Simulation summary

compound	symmetry	system	method	result
iron rhodium oxide (FeRh₁₅O₂₄)	R3	-	r2SCAN+U	elastic shear modulus 107 GPa; elastic modulus (E) 282 GPa
Al₄GeAs₃	P4̄3m	-	r2SCAN meta-GGA	ΔHf -0.4 eV/atom
Hf2ZrB4	Immm	-	r2SCAN meta-GGA	ΔHf -0.9 eV/atom
calcium niobium oxide (CaNb₂O₄)	Pbcm	-	r2SCAN meta-GGA	net magnetic moment μ 0.0 μB per atom
Zr4CN	I41md	(110) surface	r2SCAN meta-GGA	surface energy per unit area 2.5 J/m2
hafnium titanium boride (HfTiB₄)	P6/mmm	-	r2SCAN, from the Fermi surface	directionally averaged Drude plasma energy 4.18 eV
B₄P₄H₁₆F₄	P1	-	r2SCAN+rVV10	ρ 1.45 g/cc; E_hull (compound itself excluded from the hull) 0 meV per atom; atomization energy per atom 3.57 eV/atom
copper palladium oxide (Cu₂Pd₃O₅)	P4₂/m	-	r2SCAN+U	ρ 7.41 g/cc; E_hull (compound itself excluded from the hull) 14 meV per atom
anti-ThCr2Si2-type BiLa₂O₂	-	-	r2SCAN meta-GGA	smallest eigenvalue of the plasma frequency tensor 0.16 eV; median-to-maximum ratio of the plasma frequencies along the three principal axes 1; solar absorption efficiency of a flat surface 52 %; visible light transmittance of a film 10 nm thick 92 %; −ε1/ε2 at 633 nm 0.00; reflectivity at 633 nm 39 %
magnesium iron oxide (MgFe₂O₄)	Fd3̄m	(310) facet	r2SCAN+U	surface energy per unit area 1.5 J/m2
BaTa3Nb5O14	Pmc21	-	r2SCAN meta-GGA	compression modulus 200 GPa
intermetallic LiGa₂(311) surface	Cmmm	-	r2SCAN meta-GGA	surface energy per unit area 0.5 J/m2